Crystal, Case, Functional, Remark, Result
a-InGaZnO4 (cooling rate 270 K/ps), "Zn atom (neighbours O at 1.89, 1.97 and 1.99 Å; H at 1.66 Å; nearest metal Zn at 2.84 Å; 1.66 Å from the defect) at an O vacancy holding one H (charge +1; as H on metal; the missing O was bonded to 2 In and 2 Zn; nearest metals Zn at 1.8 Å, Zn at 1.8 Å, In at 2.6 Å, In at 2.7 Å and Ga at 2.8 Å)", r2SCAN ΔSCF, "not checked against measurements; a learned potential made the glass; without the cell's charged background, about 0.2 eV higher per unit of positive charge", Zn 2p core-level binding energy shift relative to the Zn average in the defect-free film -0.16 eV
OH⁻ attack on a Si(OSiH3)2(OH)-OSiH3 cluster representing SiO2 with Si–O bond rupture in aqueous medium, "3 additional explicit water molecules, 1 M etchant, associative mechanism", ωB97M-V/SMD//B3LYP-D4, this method missed its lab check, "ΔG‡ at 25 °C (maximum rise in G from the reactants or any prior minimum) 71.8 kJ mol⁻¹; common logarithm of the transition-state theory (TST) rate per bond per second in 1 molar etchant at 25 °C 0.2; log_10 of the second-order transition-state theory rate constant per bond in M⁻¹ s⁻¹ (25 °C, dilute limit) 4.4"
"AlCl3 adsorbed on hydroxylated wurtzite ZnO(10-10), with 3.0 terminal OH, 3.0 bridging OH and 3.0 H2O per nm²", "coverage 0.75 per nm², intact", RPA@PBEsol//r2SCAN+rVV10, "not checked against measurements; counts from the monomer, though the vapour can be largely dimers; a bond of the surface opens", "energy of adsorption, negative when adsorption is favorable -2.25 eV"
gaseous Hf(OH), name: hydroxohafnium, binary-encounter-Bethe (BEB) theory on Hartree-Fock orbitals with an ωB97M-V threshold, not checked against measurements; its ionization threshold is unsure; Hartree-Fock's electronic state may differ from DFT's, Maxwellian electron-impact ionization rate coefficient at Te = 2 eV 2.1e-15 m³/s; Maxwellian electron-impact ionization rate coefficient at Te = 3 eV 8.6e-15 m³/s; Maxwellian electron-impact ionization rate coefficient at Te = 5 eV 3.1e-14 m³/s; Maxwellian electron-impact ionization rate coefficient at Te = 10 eV 9.4e-14 m³/s
the gas-phase reaction WCl5(OMe) → WCl5 + OMe, -, a collision-limit estimate on CCSD(T)//PBE0-D3(BJ), not checked against measurements; spin-orbit coupling is treated only roughly, upper bound on log10(k∞/s⁻¹) at 200 °C -11.6; upper bound on log10(k∞/s⁻¹) at 300 °C -6.4; upper bound on log10(k∞/s⁻¹) at 400 °C -2.7
cation-deficient wurtzite AlN with 4.17% of cation sites vacant to compensate Hf on 12.5% of cation sites, "stress-free, single Al40Hf6N48 special quasirandom structure, lowest-barrier path found without constraints for polarization reversal in 48 formula units", r2SCAN+rVV10, -, volume per cation at the transition state 22.04 Å^3; c/a ratio at the transition state 1.578; calculated electronic band gap (at the transition state) 3.2 eV
amorphous InGaO_x (In/Ga = 1/5), "O atom (bonded to 3 Ga; 2.88 Å from the defect) at an O vacancy (charge 0; the missing O was bonded to 1 In and 2 Ga; nearest metals In at 1.5 Å, Ga at 1.8 Å, Ga at 2.5 Å, Ga at 3.4 Å and Ga at 3.7 Å)", LAK on r2SCAN geometries, such values missed their lab check; a learned potential made the glass, ¹⁷O quadrupolar coupling constant C_Q 5.31 MHz
bare Ru(0001), "Si atom (bonded to H and 3 Cl) of intact adsorbed SiHCl3, coverage 0.99 per nm²", r2SCAN+rVV10, "at best metastable, as a reacted form is lower", bonded Si–H distance 1.47 Å; bonded Si–Cl distance 2.04 Å; vertical offset Δz from the highest non-H atom of the pre-adsorption surface 3.4 Å
the gas-phase reaction InI → In + I, -, a collision-limit estimate on PBE0-D3(BJ), not checked against measurements; spin-orbit coupling is treated only roughly, upper bound on log10(k∞/s⁻¹) at 200 °C -19.9; upper bound on log10(k∞/s⁻¹) at 300 °C -14.0; upper bound on log10(k∞/s⁻¹) at 400 °C -9.8
Ti(0001) with 5.1×10¹⁴ cm⁻² Cl adsorbed on the terrace, "etch step *TiCl3 + *Cl → TiCl4(g) (the Ti is an adatom, and takes Cl from the terrace), 1.19 nm² slab cell", rev-vdW-DF2//r2SCAN+rVV10, not checked against measurements; its electronic state is in doubt; r2SCAN+rVV10's magnetism here may be an artefact, "energy barrier 0.49 eV; reverse activation energy from the adsorbed products 0.21 eV; overall energy barrier, desorption included (largest energy rise from any state to any later state) 5.36 eV"
O2 adsorbed on the Rh(111) surface precovered with 9.9 × 10^14 O atoms/cm², slab cell with a surface area of 1.01 nm², RPBE//rev-vdW-DF2, "the same calculation in rev-vdW-DF2 missed its lab check on clean surfaces; the layer rearranges into a higher form than its reference, and a lower one may exist; the search may have missed a lower arrangement of the layer", Ead (negative = bound) 0.36 eV
the gas-phase reaction CH3CH2CH2N(CH3)CH3 → HN(CH3)2 + CH3CHCH2, -, ωB97M-V//PBE0-D3(BJ), not checked against measurements, reaction enthalpy at 298 K 75.9 kJ mol⁻¹